Within PW91, HfSnSe4 (P-4m2, tetragonal) is found to have an E_form of -0.62 eV/atom. Ti3MoSi3Ge (Pm, monoclinic) was studied in PET-MAD-S 1.6 (machine-learned potential), where its E_form equals -0.41 eV/atom. Within LDA, Ba2PCl (R-3m, rhombohedral) (+3% strain applied along the [1-100] axis) (remark: doubtful) is found to have an orientationally averaged electronic relative permittivity ε_r,∞ of 6.493 and an orientationally averaged refractive index in the long-wavelength limit of 2.548. Within GGA-PBEsol, MnPbO3 (R-3c, rhombohedral) (2.5 GPa) is found to have a density of states within about 0.2 eV of the Fermi energy of 0.276 states/eV per atom, a spin polarization P close to the Fermi level of 86.43 % and a largest local magnetic moment (spin contribution) of 2.803 μ_B.